methyl-functionalized amorphous SiO2 (model of SiOCH) with 2.8 Si-CH3/nm² and 1.4 OH/nm², reaction [C4H10O3P]* + Ru(PhEt)(Et-chd) → [C4H10O3P]Ru(PhEt)* + Et-chd (Ru(PhEt)(Et-chd) = (1-ethyl-1,4-cyclohexadiene)(ethylbenzene)ruthenium) at a full inhibitor layer of butylphosphonic acid (bound by BuPO3H2 + OH* → PC4H10O3* + H2O; 0.7 per nm²), lateral cell area: 1.45 nm² by HSE06-D3(BJ)//r2SCAN+rVV10 (remark: not checked against measurements; from a constrained structure, not a true saddle; one patch of a glass that a learned potential made; the constraint may raise the top; the products lie above the transition state; the slab may have a lower form) → energy of the transition state with respect to the separated reactants 1.85 eV
gas-phase reaction CH2CCCCH2 → CH2CCCCH + H by ωB97M(2)//PBE0-D3(BJ) → 298 K enthalpy of reaction 333.1 kJ/mol